First-principles data

Within r2SCAN meta-GGA, Mg4Si (I4/mmm) is found to have a magnetization M of 0.00 μB/atom.

Cu3Fe2W2O12 (Pn-3) was studied in r2SCAN+U, where its magnetization M equals 0.37 μB/atom.

La2Mn3Ni4Ga3 (P6/mmm) was studied in r2SCAN meta-GGA, where its magnetization M equals 0.00 μB/atom.

Within r2SCAN+rVV10, Sn2GeAs4 (P-42_1m) is found to have a magnetization M of 0.00 μB/atom.

Cd4Zn7CoMo12O48 (C2) was studied in r2SCAN+U (remark: the magnetic order is undecided), where its magnetization M equals 0.04 μB/atom.

Within r2SCAN meta-GGA, Mg2ZrAu (P-3) is found to have a magnetization M of 0.00 μB/atom.

Within r2SCAN meta-GGA, Ti4NbMoAl2 (Amm2) is found to have a magnetization M of 0.00 μB/atom.

NaBiO2 (Fdd2) was studied in r2SCAN+rVV10, where its magnetization M equals 0.00 μB/atom.

Within r2SCAN meta-GGA, Cr4GaGeC2 (P6_3/mmc) (remark: the magnetic order is undecided) is found to have a magnetization M of 0.00 μB/atom.

Within r2SCAN meta-GGA, Rb2KZrSeClF4 (I4mm) is found to have a magnetization M of 0.00 μB/atom.

Within r2SCAN+rVV10, La2Yb2Te5 (C2/m) is found to have a magnetization M of 0.00 μB/atom.

Cs4Sb2IBrCl10 (Cmmm) was studied in HSEsol, where its magnetization M equals 0.00 μB/atom.

Within r2SCAN meta-GGA, Sc9B (P-6m2) (remark: the magnetic order is undecided) is found to have a magnetization M of 0.57 μB/atom.

Li6O2(O2) (C2/m) was studied in r2SCAN meta-GGA, where its magnetization M equals 0.00 μB/atom.

LaCu3O6 (Imma) was studied in r2SCAN meta-GGA, where its magnetization M equals 0.00 μB/atom.

HfMoCl8 (P2) was studied in r2SCAN+U+rVV10, where its magnetization M equals 0.00 μB/atom.

Lu2Ta3ReRu8OsSn5 (P1) was studied in r2SCAN meta-GGA, where its magnetization M equals 0.00 μB/atom.

Within r2SCAN+U+rVV10, Cu7MgO8 (P-1) (remark: the magnetic order is undecided) is found to have a magnetization M of 0.06 μB/atom.

Mo4MnFe3Si4 (Pm) was studied in r2SCAN meta-GGA, where its magnetization M equals 0.00 μB/atom.

Within r2SCAN+rVV10, V3NiSb5 (P-1) is found to have a magnetization M of 0.00 μB/atom.

YScMnNiIr (Pmn21) was studied in r2SCAN meta-GGA, where its magnetization M equals 0.00 μB/atom.

Within r2SCAN+U, MnMoBO4 (Pnma) is found to have a magnetization M of 0.29 μB/atom.

Mn3Se2S (Cc) was studied in r2SCAN+rVV10, where its magnetization M equals 0.00 μB/atom.

Within r2SCAN meta-GGA, Sr2B (I4/mmm) (remark: the magnetic order is undecided) is found to have a magnetization M of 0.09 μB/atom.

Lu3CuO5 (P-6m2) was studied in r2SCAN meta-GGA, where its magnetization M equals 0.00 μB/atom.

Within r2SCAN meta-GGA, V4CrRh (P63/mmc) (remark: the magnetic order is undecided) is found to have a magnetization M of 0.08 μB/atom.

Within r2SCAN meta-GGA, NiPd7Te (Amm2) (remark: the magnetic order is undecided) is found to have a magnetization M of 0.21 μB/atom.

Within r2SCAN meta-GGA, Cu5AlO4 (R3m) (remark: the magnetic order is undecided) is found to have a magnetization M of 0.05 μB/atom.

Y3FeNi (C2/m) was studied in r2SCAN meta-GGA, where its magnetization M equals 0.00 μB/atom.

Pt3HgCd2 (Cmmm) was studied in r2SCAN meta-GGA, where its magnetization M equals 0.00 μB/atom.

Within r2SCAN+rVV10, YCuTe2 (R-3m) is found to have a magnetization M of 0.00 μB/atom.

CuAuGe (F-43m) was studied in r2SCAN meta-GGA, where its magnetization M equals 0.00 μB/atom.